First-principles data

According to DFT (r2SCAN), ScV2Pt9 (P4/mmm) has a net magnetization of 0.20 μB per atom.